Computed values

Calculations on an atomically thin sheet of tetragonal PH4I (P4/nmm) (2L) with r²SCAN+D3(BJ) yield an electron affinity (EA) of 3.28 eV. With HSE06, we obtain for the (110) surface of Ca2W2N5 (C2/m) (14.0 Å film) an electron affinity (EA) of 1.53 eV. Calculations on an atomically thin sheet of trigonal ordered InTe0.5Se0.5 (P-3m1) (1-layer) with LDA (remark: doubtful) yield an electron affinity (EA) of 4.36 eV. With PBEsol, we obtain for the (010) surface of monoclinic CuBSSe (Cc) (10.8 Å thick layer) an electron affinity (EA) of 4.07 eV. With r²SCAN, we obtain for the (10-11) surface of rhombohedral KSnF3 (R-3) (10.7 Å thick layer) an electron affinity (EA) of 1.11 eV. With PBEsol, we obtain for the (111) surface of ThS2 (Fm-3m) (11.4 Å film) an electron affinity (EA) of 3.62 eV. With LDA, we obtain for the (11-20) surface of hexagonal FrPbCO3F (P-6m2) (13.5 Å thick layer) an electron affinity (EA) of 2.56 eV. Calculations on the (010) surface of monoclinic GdO2 (C2/m) (5.8 Å thick layer) with r²SCAN yield an electron affinity (EA) of 1.28 eV. With rVV10, we obtain for an atomically thin sheet of monoclinic InGa5Te4S2 (Cm) (1-layer) (remark: doubtful) an electron affinity (EA) of 4.24 eV. Calculations on the (100) surface of orthorhombic CaMgGe (Pnma) (11.1 Å thick layer) with MS-PBEl yield an electron affinity (EA) of 1.78 eV. With r²SCAN, we obtain for the (11-20) surface of rhombohedral AgGaTe2 (R3m) (11.1 Å thick layer) an electron affinity (EA) of 4.53 eV. Calculations on the (110) surface of Fr2TlRhF6 (Fm-3m) (13.1 Å film) with HSE06 yield an electron affinity (EA) of 2.25 eV. Calculations on the (11-20) surface of rhombohedral RbNaTlBi (R3m) (7.9 Å thick layer) with HSE06 yield an electron affinity (EA) of 2.49 eV. With r²SCAN, we obtain for the (110) surface of thortveitite-type Sc2Ge2O7 (15.4 Å thick layer) an electron affinity (EA) of 2.88 eV. Calculations on the (100) surface of tetragonal AgCuAl2Se4 (I-42m) (5.6 Å thick layer) with r²SCAN+D3(BJ) yield an electron affinity (EA) of 4.67 eV. Calculations on the (010) surface of BiGaSe3 (P21/m) (3.9 Å film) with PBEsol yield an electron affinity (EA) of 3.72 eV.